Compound	Case	Theory	Remark	Result
neutral loss of NCO on electron ionization of gaseous B(NCO)3 (products: B(NCO)2⁺ + NCO + 2 e⁻)	-	PBE0-D3(BJ)//ωB97X-D3(BJ)	not checked against measurements	thermochemical threshold energy at 0 K 12.25 eV
lead impurity at the CSL Σ9 (221)[1-10] symmetric tilt boundary in fcc aluminum	solute on the Al site 2.5 Å away from the interface plane, boundary area of 0.96 nm² per solute atom	r2SCAN	this method missed its lab check	segregation energy from a substitutional site in bulk Al (negative if bound) -0.50 eV
reaction Ta(NH2)(Cp)* → Ta(Cp)* + NH2* on N-terminated ε-TaN(10-11)	-	r2SCAN+rVV10//rev-vdW-DF2	the same calculation in rev-vdW-DF2 missed its lab check	activation barrier from the adsorbed reactant 0.61 eV
first intermediate in the aqueous cleavage of the Ge-O bond of GeCl(OH)2-OGeH3 (a cluster model of GeO2) by water	3 further explicit waters, in pure water, associative path; at this point: adduct	B3LYP-D4/C-PCM	-	Ge-O distance (bond to the leaving group) 1.782 Å
polar orthorhombic (Pca21) HfO2 with Al on 12.5% of the cation sites and compensating vacancies on 3.12% of the O sites, with the dopants clustered on neighbouring sites	stress-free, Hf28Al4O62 cell, single domain, axis 1 the long one and 3 along the polarization as counted from fluorite	PBEsol	not checked against measurements	piezoelectric constant e33 -1.48 C/m²; piezoelectric constant e31 -1.48 C/m²; piezoelectric constant e32 -1.10 C/m²; piezoelectric constant e15 -0.25 C/m²; piezoelectric constant e24 0.48 C/m²
Ta in place of one Ni atom in the top plane of the Ni-terminated δ-Ni2Si(100) surface	axes b < a < c	RPBE on rescaled rev-vdW-DF2 geometries	the same calculation in rev-vdW-DF2 missed its lab check on pure metals; the clean slab may be magnetic; run without spin, though it may be magnetic	substitution energy (Ta taken from solid Ta, Ni returned to ferromagnetic solid Ni) 1.53 eV
atomic H adsorbed on bare NiSi(010), in the setting Pnma, whose b is the shortest axis	adsorbate density 0.89 nm^-2	RPBE	the thin slab distorts; the surface is metastable, as it has a lower form	shortest bond from adsorbate H to surface Si 1.51 Å
CaHfO3 perovskite	P-1 phase, (110) film, biaxial strain of 0%, a ≤ b in pseudocubic notation	r2SCAN+rVV10	this method missed its lab check; r2SCAN+rVV10 missed a lab check of how strain shifts anatase's soft mode	soft-mode frequency along a 88 cm-1; soft-mode frequency along b 189 cm-1; soft-mode frequency along c 189 cm-1; soft-mode share of the ionic permittivity along a 0.31; soft-mode share of the ionic permittivity along b 0.22; soft-mode share of the ionic permittivity along c 0.22